Calculated properties

At the r²SCAN+rVV10 level, the band of the bend of OH bonded to Hf and Si (one mode per cell) at the reacting site after the step O-HfCl3* + H2O2 → O-HfCl2(OOH)* + HCl (earlier: HfCl4 binds at O-H and loses Cl as HCl) on Q³ α-cristobalite SiO2(101) surface (4.9 SiOH nm⁻²) (1.6 nm² surface cell) (remark: not checked against measurements; the product may have lower forms) shows an I_IR per cell (E ⊥ surface) of 110 km/mol.